Task: estimate the RPBE on r²SCAN geometries result for Mg migration by the vacancy mechanism in Ru2Al3 (I4/mmm) (on Ru's site, paired with a vacancy of Ru) (remark: not checked against measurements).
Answer: binding energy of the solute–vacancy pair (positive values mean binding) 0.34 eV

Q: What does optB86b-vdW on r²SCAN geometries give for V migration by the vacancy mechanism in PtAl2 (Fm-3m) (on Al's site, paired with a vacancy of Al) (remark: not checked against measurements)?
A: The binding energy of the solute–vacancy pair (positive values mean binding) is 0.03 eV.

Q: What does DFT-r2SCAN give for vacancy-mediated Re diffusion in Nb₄N₃ (#139) (substitutional on the Nb site, paired with V_Nb) (remark: not checked against measurements)?
A: The binding energy of the solute–vacancy pair (positive values mean binding) is 0.20 eV.

Q: What does optB86b-vdW on r²SCAN geometries give for Sb migration by the vacancy mechanism in WC (P-6m2) (on C's site, paired with a vacancy of C) (remark: not checked against measurements)?
A: The binding energy of the solute–vacancy pair (positive values mean binding) is 0.23 eV.

Q: What does PBEsol on r²SCAN geometries give for vacancy-mediated Bi diffusion in trinickel silicide (#221) (begun from Bi on an Ni site and an Ni vacancy, lowest pair configuration with Bi relocated to an Si site) (remark: not checked against measurements; the host rearranges differently round the pair and the lone vacancy)?
A: The binding energy of the solute–vacancy pair (positive values mean binding) is 1.75 eV.

Q: What does optB86b-vdW on r²SCAN geometries give for vacancy-mediated Co diffusion in zirconium carbide (#225) (substitutional on the C site, paired with V_C) (remark: not checked against measurements)?
A: The binding energy of the solute–vacancy pair (positive values mean binding) is 0.42 eV.

Task: estimate the optB86b-vdW on r²SCAN geometries result for vacancy-mediated Bi diffusion in TiAlN₂ (#141) (ordered compound, not a random alloy, X_N–V_N pair (X = migrating atom)) (remark: not checked against measurements).
Answer: binding energy of the solute–vacancy pair (positive values mean binding) 1.12 eV

Q: What does PBEsol on r²SCAN geometries give for vacancy-mediated Bi diffusion in molybdenum disilicide (#139) (substitutional on the Si site, paired with V_Si) (remark: not checked against measurements; may not be converged with the cell's size)?
A: The binding energy of the solute–vacancy pair (positive values mean binding) is 1.11 eV.